DFT results

Within r2SCAN + Landauer transport, the 38.2°[111] (0 1 1̄)/(5̄ 8 3̄) ATGB in fcc Ir (remark: this method missed its lab check) is found to have a specific resistance of 0.716 fΩ m², a mean electron reflection probability (incident from the (0 1 -1) grain) of 59.0 %, a mean electron reflection probability (incident from the (-5 8 -3) grain) of 58.9 % and a Landauer conductance per area of 0.8238 ×10¹⁵ S/m².
Within PBEsol + Landauer transport, Al substituting for Ni at the asymmetric 52.2° grain boundary (3 -4 0)/(2 -11 10) (Σ75) in CsCl-type NiAl (lowest arrangement found, 3.25 antisite atoms per nm²) (remark: the same calculation in r2SCAN missed its lab check on pure metals' clean boundaries; may not be converged) is found to have a specific resistance of 0.738 fΩ m², a mean electron reflection probability (incident from the (3 -4 0) grain) of 43.1 %, a mean electron reflection probability (incident from the (2 -11 10) grain) of 43.5 % and a Landauer conductance per area of 0.5864 ×10¹⁵ S/m².
the Σ31 (651)[-111] symmetric tilt grain boundary in fcc Rh was studied in LAK + Landauer transport (remark: the same calculation in r2SCAN missed its lab check), where its specific resistance equals 0.321 fΩ m², its mean electron reflection probability equals 42.9 % and its Landauer conductance per area equals 1.336 ×10¹⁵ S/m².
the (211) twin boundary in θ-CuAl2 was studied in LAK + Landauer transport (remark: the same calculation in r2SCAN missed its lab check on pure metals' clean boundaries; may include another fault beside the boundary), where its specific resistance equals 0.949 fΩ m², its mean electron reflection probability equals 46.9 % and its Landauer conductance per area equals 0.4948 ×10¹⁵ S/m².
the Σ59 (3 3 10)[1-10] symmetric tilt grain boundary in bcc W was studied in LAK + Landauer transport (remark: the same calculation in r2SCAN missed its lab check), where its specific resistance equals 1.64 fΩ m², its mean electron reflection probability equals 55.5 % and its Landauer conductance per area equals 0.3376 ×10¹⁵ S/m².
the (6 1̄ 5̄ 9̄)/(2̄ 5 3̄ 1̄1) asymmetric grain boundary (57°) in hcp Ru was studied in r2SCAN + Landauer transport (remark: this method missed its lab check), where its specific resistance equals 0.687 fΩ m², its mean electron reflection probability (incident from the (6 -1 -5 -9) grain) equals 53.9 %, its mean electron reflection probability (incident from the (-2 5 -3 -11) grain) equals 55.2 % and its Landauer conductance per area equals 0.7934 ×10¹⁵ S/m².
the asymmetric (5 1̄ 2)/(2 1̄ 1̄) GB with 56° misorientation in FeB-type TiSi was studied in PBEsol + Landauer transport (remark: the same calculation in r2SCAN missed its lab check on pure metals' clean boundaries; a lower structure may exist), where its specific resistance equals 5.67 fΩ m², its mean electron reflection probability equals 58.7 % and its Landauer conductance per area equals 0.1036 ×10¹⁵ S/m².
the bcc Mo(110) / Nb-terminated A15 Nb3Al(001) junction (listed bottom to top, 12:3 surface-cell match, strain ≤ 2.6%, close-packed rows parallel) was studied in r2SCAN + Landauer transport (remark: this method missed its lab check on sharp joins of pure metals; an idealized interface), where its specific resistance equals 1.69 fΩ m², its mean electron reflection probability (incident from the lower Mo) equals 69.4 %, its mean electron reflection probability (incident from the upper Nb3Al) equals 54.4 % and its Landauer conductance per area equals 0.3653 ×10¹⁵ S/m².
the CsCl-type IrAl(110) / Cl (7.9 atoms/nm²) / CsCl-type IrAl(110) stack (layers listed bottom to top, close-packed directions aligned) was studied in PBEsol+SOC + Landauer transport (remark: the same calculation in r2SCAN missed its lab check on sharp joins of pure metals; an idealized interface), where its specific resistance equals 10.8 fΩ m², its mean electron reflection probability equals 76.4 % and its Landauer conductance per area equals 0.07101 ×10¹⁵ S/m².
the Σ43 (335)[1-10] symmetric tilt grain boundary in rock-salt ZrN was studied in r2SCAN + Landauer transport (remark: this method missed its lab check on pure metals' clean boundaries), where its specific resistance equals 1.38 fΩ m², its mean electron reflection probability equals 61.3 % and its Landauer conductance per area equals 0.4447 ×10¹⁵ S/m².
the Σ13 (31-40)[0001] symmetric tilt grain boundary in hcp Re was studied in PBEsol + Landauer transport (remark: the same calculation in r2SCAN missed its lab check), where its specific resistance equals 1.61 fΩ m², its mean electron reflection probability equals 64.9 % and its Landauer conductance per area equals 0.4036 ×10¹⁵ S/m².
the asymmetric 61.9° grain boundary (1 -5 5)/(-7 -1 1) (Σ17) in fluorite PtAl2 was studied in LAK + Landauer transport (remark: the same calculation in r2SCAN missed its lab check on pure metals' clean boundaries; may depend on the cell's size; a form of nearly equal energy has another resistance), where its specific resistance equals 1.32 fΩ m², its mean electron reflection probability (incident from the (1 -5 5) grain) equals 53.8 %, its mean electron reflection probability (incident from the (-7 -1 1) grain) equals 55.6 % and its Landauer conductance per area equals 0.4136 ×10¹⁵ S/m².
the bcc Mo(110) / about 10 Å of melt-quenched TiN / bcc Mo(110) junction (the lowest in energy of 3 small samples, listed from the bottom up, close-packed rows parallel) was studied in PBEsol + Landauer transport (remark: the same calculation in r2SCAN missed its lab check on sharp joins of pure metals; a learned potential made the glass; the film has reacted with the leads; its magnetic state is unsure), where its specific resistance equals 3.78 fΩ m², its mean electron reflection probability equals 81.9 % and its Landauer conductance per area equals 0.2165 ×10¹⁵ S/m².
the (312) twin in C11b-type WSi₂ was studied in PBEsol + Landauer transport (remark: the same calculation in r2SCAN missed its lab check on pure metals' clean boundaries; sensitive to the cell, as the crystal has few channels), where its specific resistance equals 6.11 fΩ m², its mean electron reflection probability equals 47.5 % and its Landauer conductance per area equals 0.07780 ×10¹⁵ S/m².
Within r2SCAN + Landauer transport, the Si-terminated fluorite CoSi2(111) / CsCl-type RhAl(110) junction (listed from the bottom up, strained by up to 2%, each crystal's close-packed rows turned from the last one's by 9°) (remark: this method missed its lab check on sharp joins of pure metals; an idealized interface) is found to have a specific resistance of 3.91 fΩ m², a mean electron reflection probability (incident from the lower CoSi2) of 78.4 %, a mean electron reflection probability (incident from the upper RhAl) of 58.5 % and a Landauer conductance per area of 0.1752 ×10¹⁵ S/m².
Within PBEsol+SOC + Landauer transport, the Σ3 (112)[1-10] symmetric tilt grain boundary in rock-salt TaC (remark: the same calculation in r2SCAN missed its lab check on pure metals' clean boundaries) is found to have a specific resistance of 1.55 fΩ m², a mean electron reflection probability of 63.1 % and a Landauer conductance per area of 0.4074 ×10¹⁵ S/m².
the Σ9 (114)[1-10] symmetric tilt grain boundary in rock-salt TiC was studied in PBEsol + Landauer transport (remark: the same calculation in r2SCAN missed its lab check on pure metals' clean boundaries), where its specific resistance equals 8.87 fΩ m², its mean electron reflection probability equals 73.7 % and its Landauer conductance per area equals 0.08308 ×10¹⁵ S/m².
fcc copper(111) / fcc iridium(111) (listed from the bottom up, coherent, strained by up to 3.8%, close-packed rows parallel) was studied in PBEsol + Landauer transport (remark: the same calculation in r2SCAN missed its lab check; an idealized interface), where its specific resistance equals 0.437 fΩ m², its mean electron reflection probability (incident from the lower Cu) equals 20.2 %, its mean electron reflection probability (incident from the upper Ir) equals 56.7 % and its Landauer conductance per area equals 0.8798 ×10¹⁵ S/m².
the [12̄10] symmetric tilt grain boundary with boundary plane (303̄2) in hcp Ti was studied in r2SCAN + Landauer transport (remark: this method missed its lab check; may depend on the cell's size), where its specific resistance equals 1.99 fΩ m², its mean electron reflection probability equals 54.6 % and its Landauer conductance per area equals 0.2747 ×10¹⁵ S/m².
Within LAK + Landauer transport, the (101̄2) twin boundary of TaN with the WC structure (remark: the same calculation in r2SCAN missed its lab check on pure metals' clean boundaries; sensitive to the cell, as the crystal has few channels; may not be converged) is found to have a specific resistance of 137 fΩ m², a mean electron reflection probability of 74.4 % and a Landauer conductance per area of 0.005430 ×10¹⁵ S/m².
Within r2SCAN + Landauer transport, the 33.3°[111] (1̄ 7 6̄)/(2̄ 3 1̄) ATGB in fcc Cu (remark: this method missed its lab check) is found to have a specific resistance of 0.255 fΩ m², a mean electron reflection probability (incident from the (-1 7 -6) grain) of 23.5 %, a mean electron reflection probability (incident from the (-2 3 -1) grain) of 22.2 % and a Landauer conductance per area of 0.8942 ×10¹⁵ S/m².
Within r2SCAN + Landauer transport, the Ru(0001)/RhAl(110) junction between hcp Ru and CsCl-type RhAl (listed bottom to top, 15:8 surface-cell match, strain ≤ 1.9%, close-packed rows parallel) (remark: this method missed its lab check on sharp joins of pure metals; an idealized interface) is found to have a specific resistance of 3.04 fΩ m², a mean electron reflection probability (incident from the lower Ru) of 86.6 %, a mean electron reflection probability (incident from the upper RhAl) of 48.4 % and a Landauer conductance per area of 0.2223 ×10¹⁵ S/m².
the rock-salt TiN(001) / C11b MoSi2(110) junction (bottom-up sequence, lattice matching 12:6 (surface cells), largest strain 2%, in-plane rotation of close-packed rows 3° per successive crystal) was studied in PBEsol + Landauer transport (remark: the same calculation in r2SCAN missed its lab check on sharp joins of pure metals; an idealized interface; sensitive to the cell, as the crystal has few channels), where its specific resistance equals 7.58 fΩ m², its mean electron reflection probability (incident from the lower TiN) equals 92.7 %, its mean electron reflection probability (incident from the upper MoSi2) equals 30.4 % and its Landauer conductance per area equals 0.08122 ×10¹⁵ S/m².
Within r2SCAN + Landauer transport, the Σ51 (117)[1-10] symmetric tilt grain boundary in fluorite NiSi2 (remark: this method missed its lab check on pure metals' clean boundaries; a lower structure may exist; may depend on the cell's size; may not be converged) is found to have a specific resistance of 5.61 fΩ m², a mean electron reflection probability of 74.4 % and a Landauer conductance per area of 0.1326 ×10¹⁵ S/m².